* Rb2SrBe2H8 in R-3m: r²SCAN+rVV10 rubidium electric field gradient (V$_{zz}$) 0.90 ×10²¹ V/m², electric field gradient asymmetry η at the rubidium nucleus 0.00, modulus of the rubidium nuclear quadrupole coupling e²Qq/h 2.89 MHz, highest Rb NQR frequency 1.45 MHz, strontium electric field gradient (V$_{zz}$) -3.49 ×10²¹ V/m², electric field gradient asymmetry η at the strontium nucleus 0.00
* Mg$_3$Ru$_3$Ga$_2$B in P$\bar{6}$2m, hexagonal: r2SCAN boron electric field gradient (V$_{zz}$) -0.07 ×10²¹ V/m², electric field gradient asymmetry η at the boron nucleus 0.00, modulus of the boron nuclear quadrupole coupling e²Qq/h 0.071 MHz, highest B NQR frequency 0.036 MHz
* V$_5$Rh$_6$Ge in Immm, orthorhombic: r2SCAN germanium electric field gradient (V$_{zz}$) -1.74 ×10²¹ V/m², electric field gradient asymmetry η at the germanium nucleus 0.80, modulus of the germanium nuclear quadrupole coupling e²Qq/h 8.23 MHz, highest Ge NQR frequency 1.30 MHz
* langbeinite-type Rb$_2$Cd$_2$(SO$_4$)$_3$: r2SCAN sulfur electric field gradient (V$_{zz}$) -0.42 ×10²¹ V/m², electric field gradient asymmetry η at the sulfur nucleus 0.69, modulus of the sulfur nuclear quadrupole coupling e²Qq/h 0.713 MHz, highest S NQR frequency 0.384 MHz
* Cu$_2$ZnSnSe$_3$S in Cm, monoclinic: r2SCAN copper electric field gradient (V$_{zz}$) -1.71 ×10²¹ V/m², electric field gradient asymmetry η at the copper nucleus 0.51, modulus of the copper nuclear quadrupole coupling e²Qq/h 9.11 MHz, highest Cu NQR frequency 4.74 MHz, zinc electric field gradient (V$_{zz}$) -0.80 ×10²¹ V/m², electric field gradient asymmetry η at the zinc nucleus 0.08
* Nb2Rh2Pd in C2/m: r2SCAN niobium electric field gradient (V$_{zz}$) 1.47 ×10²¹ V/m², electric field gradient asymmetry η at the niobium nucleus 0.03, modulus of the niobium nuclear quadrupole coupling e²Qq/h 11.4 MHz, highest Nb NQR frequency 1.90 MHz, rhodium electric field gradient (V$_{zz}$) -1.50 ×10²¹ V/m², electric field gradient asymmetry η at the rhodium nucleus 0.75
* Pd$_5$Cu$_5$B$_2$ in F$\bar{4}$3m, cubic: r2SCAN boron electric field gradient (V$_{zz}$) -0.62 ×10²¹ V/m², electric field gradient asymmetry η at the boron nucleus 0.00, modulus of the boron nuclear quadrupole coupling e²Qq/h 0.610 MHz, highest B NQR frequency 0.305 MHz
* KVO$_2$(IO$_3$)$_2$ in P2$_1$/c, monoclinic: r2SCAN potassium electric field gradient (V$_{zz}$) -1.52 ×10²¹ V/m², electric field gradient asymmetry η at the potassium nucleus 0.56, modulus of the potassium nuclear quadrupole coupling e²Qq/h 2.22 MHz, highest K NQR frequency 1.17 MHz, vanadium electric field gradient (V$_{zz}$) 5.27 ×10²¹ V/m², electric field gradient asymmetry η at the vanadium nucleus 0.99
* AuIrS$_2$ in P2/c, monoclinic: r2SCAN sulfur electric field gradient (V$_{zz}$) -2.59 ×10²¹ V/m², electric field gradient asymmetry η at the sulfur nucleus 0.81, modulus of the sulfur nuclear quadrupole coupling e²Qq/h 4.34 MHz, highest S NQR frequency 2.40 MHz
* C40 TaSi$_2$: r2SCAN tantalum electric field gradient (V$_{zz}$) 7.00 ×10²¹ V/m², electric field gradient asymmetry η at the tantalum nucleus 0.78, modulus of the tantalum nuclear quadrupole coupling e²Qq/h 536 MHz, highest Ta NQR frequency 107 MHz, silicon electric field gradient (V$_{zz}$) -2.67 ×10²¹ V/m², electric field gradient asymmetry η at the silicon nucleus 0.49
* TaTe$_4$I in P$\bar{1}$, triclinic: r²SCAN+rVV10 tantalum electric field gradient (V$_{zz}$) 10.3 ×10²¹ V/m², electric field gradient asymmetry η at the tantalum nucleus 0.19, modulus of the tantalum nuclear quadrupole coupling e²Qq/h 787 MHz, highest Ta NQR frequency 168 MHz, iodine electric field gradient (V$_{zz}$) -34.5 ×10²¹ V/m², electric field gradient asymmetry η at the iodine nucleus 0.24
* Bi$_5$CuS$_8$ in F$\bar{4}$3m, cubic: r²SCAN+rVV10 copper electric field gradient (V$_{zz}$) 0.00 ×10²¹ V/m²
* Cs$_4$RbPu$_3$O$_{12}$ in I4/mmm, tetragonal: r²SCAN+U cesium electric field gradient (V$_{zz}$) 10.1 ×10²¹ V/m², electric field gradient asymmetry η at the cesium nucleus 0.63, modulus of the cesium nuclear quadrupole coupling e²Qq/h 0.834 MHz, highest Cs NQR frequency 0.171 MHz, rubidium electric field gradient (V$_{zz}$) -0.47 ×10²¹ V/m², electric field gradient asymmetry η at the rubidium nucleus 0.08
* FePtO$_4$ in I4$_1$md, tetragonal: r²SCAN+U iron electric field gradient (V$_{zz}$) 5.20 ×10²¹ V/m², electric field gradient asymmetry η at the iron nucleus 0.79
* ε-Au$_3$In: r2SCAN indium electric field gradient (V$_{zz}$) -3.99 ×10²¹ V/m², electric field gradient asymmetry η at the indium nucleus 0.25, modulus of the indium nuclear quadrupole coupling e²Qq/h 74.4 MHz, highest In NQR frequency 12.3 MHz
* Mg$_2$Pt$_3$Ge in R$\bar{3}$m, rhombohedral: r2SCAN magnesium electric field gradient (V$_{zz}$) -0.92 ×10²¹ V/m², electric field gradient asymmetry η at the magnesium nucleus 0.00, modulus of the magnesium nuclear quadrupole coupling e²Qq/h 4.41 MHz, highest Mg NQR frequency 1.32 MHz, germanium electric field gradient (V$_{zz}$) -7.04 ×10²¹ V/m², electric field gradient asymmetry η at the germanium nucleus 0.00